DFT results

- amorphous InGaZnO4, O atom (bonded to 2 In and 1 Zn; 3.60 Å from the defect) at an O vacancy holding one H (charge +1; as H on metal; the missing O was bonded to 3 In and 1 Ga; nearest metals Ga at 1.9 Å, In at 2.2 Å, In at 2.4 Å, In at 2.6 Å and Ga at 3.6 Å): LAK on r2SCAN geometries (remark: such values missed their lab check; a learned potential made the glass) ¹⁷O C_Q 3.46 MHz